Calculated properties

Q: What does SCAN+rVV10 give for the (100) surface of AgZnPO4 [I-4] (7.7 Å film)?
A: The ionisation energy is 7.1 eV.

Task: estimate the MACE-MPA-0 (machine-learned potential) result for Al substituting for In in rock-salt InP [Fm-3m] (1 in 16).
Answer: energy of substitution -0.6 eV

Task: estimate the BEEF-vdW result for the (100) surface of In4AlSb5 [I-4m2] (6.9 Å film).
Answer: calculated lowest direct bandgap 0.504 eV

Task: estimate the r²SCAN+D3(BJ) result for Zn substituting for Ag in BaMg2AgIn [I4mm] (11.1% Zn).
Answer: density of states within about 0.4 eV of the Fermi energy 0.639 states/eV per atom

Task: estimate the r2SCAN result for V_{Ir}[0] (site 1 of 2) in intermetallic MgIr3 [#139] (32-atom supercell, Ir-rich conditions).
Answer: formation energy E_f 2.2 eV

Q: What does HISS give for In3GaSe4 (indium gallium selenide) [#221] (remark: doubtful)?
A: The formation energy referenced to the Fm-3m phases of InSe and GaSe is 6.771 meV atom⁻¹.

Task: estimate the PBEsol result for an intermetallic La5Au(110) slab [#123] (film thickness 7.9 Å).
Answer: density of states within about 0.2 eV of the Fermi energy 1.236 states/eV per atom

Task: estimate the PET-OMAD-S (machine-learned potential) result for In2PAs [Pca21].
Answer: Debye temperature ΘD from the average sound velocity 264.6 K

Task: estimate the r2SCAN result for S substituting for Se (site 1 of 2) in Sc8As3PSe4 [R-3m] (1 in 8).
Answer: cell parameter a 7.676 angstrom, c 18.94 angstrom, average of the 6 shortest interatomic distances from the doping site 2.763 angstrom and relative change in mean atomic volume -0.773 %

Q: What does LDA give for V_{Sb}[0] (next to 1 Al, 1 Ga and 2 In) in InGaAlSb3 (indium gallium aluminum antimonide) [#8] (pure-element reservoirs, 36-atom supercell) (remark: doubtful: it includes the strain energy of another functional's geometry)?
A: The formation energy E_f is 2.7 eV.

Q: What does MS-PBEl give for MgIrGe (magnesium iridium germanide) [#189]?
A: The density of states within about 0.4 eV of the Fermi energy is 0.330 states/eV per atom.

Q: What does SOGGA give for V_{Pt}[0] in YPtSi (yttrium platinum silicide) [#62] (pure-element reservoirs, 24-atom supercell)?
A: The formation energy E_f is 3.3 eV.